DFT results

Sc4SbS2 (Cmcm) | r2SCAN, from the optical spectrum | free-carrier plasma energy: 2.12 eV